formula & space group & case & method & ²⁷Al C$_Q$ [MHz] & atomic spin population (Voronoi partitioning) [electrons] \\
\hline
wurtzite AlN & P63mc & Fe on Al's site, charge -1, spin 2, about Cs symmetry, nucleus: Al with 4 N at 1.84 to 1.91 Å, 3.09 Å from the atom with the most spin & DD-PBE0 on HSE06 geometries & -4.44 & 0.005 \\